NiGe4 in P4/mmm
functional: r²SCAN+rVV10
field gradient Vzz (Ni): -0.68 ×10²¹ V/m²
field gradient's asymmetry (Ni): 0.00
quadrupole coupling size (Ni): 2.65 MHz
highest NQR line (Ni): 1.32 MHz
field gradient Vzz (Ge): 5.39 ×10²¹ V/m²
field gradient's asymmetry (Ge): 0.26

Cs2CoCrS4 in Fddd
functional: r²SCAN+rVV10
energy above hull: 0.0 meV/atom
cohesive energy: 3.89 eV/atom
density: 3.71 g/cm³

C7H4FO5PZn2 in P21/c
functional: HSE06
calculated least direct gap: 4.67 eV
calculated band gap with spin-orbit coupling: 4.67 eV

Ca₆Si₂O in Fm3̄m
functional: r2SCAN
electrons per atom (filled shells, Si 3p): 4.4
band centre from the valence band top (filled shells, Si 3p): -1.31 eV
electrons per atom (filled shells, O 2p): 5.4
band centre from the valence band top (filled shells, O 2p): -5.20 eV